Computed values

In2CoNiSb2 [R3m] | GGA-PBEsol (remark: without LO-TO splitting) | highest Γ-point phonon frequency 198 cm^-1
Na2MgSnSe4 [I-4] | r²SCAN (remark: without LO-TO splitting) | highest Γ-point phonon frequency 296 cm^-1